DFT results

When MnCu4Sn in F-43m is calculated with DFT-r2SCAN, the magnetic moment is 0.0 μB/atom.